{"formula": "Ga3BP3Sb", "sg": "Amm2", "xc": "r²SCAN", "hole mass (harmonic mean over directions) [m_e]": 0.214}
{"formula": "SrAgGe3", "sg": "I4mm", "xc": "r2SCAN+rVV10", "calculated band gap [eV]": 0.0}
{"formula": "C3BrN", "sg": "P21/m", "xc": "r2SCAN+D3(BJ)", "hole mass (harmonic mean over directions) [m_e]": 1.448}
{"formula": "Sc2Fe2Al", "sg": "Immm", "xc": "MACE-MPA-0 (machine-learned potential)", "volume [Å³/atom]": 16}
{"formula": "Ta3VPt4", "sg": "I4/mmm", "xc": "PBEsol", "density of states within about 0.4 eV of the Fermi level [states/eV per atom]": 0.660, "shear modulus (Hill average) [GPa]": 136.5, "Young's modulus (Hill average) [GPa]": 350.5, "highest zone-centre vibration of the computed cell [cm⁻¹]": 237.5, "energy of mixing from VPt and TaPt in the P4/mmm structure [meV/atom]": 8.551, "Poisson's ratio (Hill average)": 0.284}
{"formula": "Al4PAs2Sb", "sg": "P-42m", "case": "-1.2% uniaxial strain along [110]", "xc": "GAM", "energy relative to the unstrained cell [meV/atom]": 1.231, "uniaxial stress, positive in tension [GPa]": -1.278}
{"formula": "V4CrNi", "sg": "P4/mmm", "xc": "PET-OMat-S (machine-learned potential)", "remark": "without LO-TO splitting", "highest zone-center phonon frequency [cm-1]": 308}
{"formula": "Ag2PdS2", "sg": "Cmc21", "xc": "r²SCAN", "mean electron effective mass [m_e]": 0.24}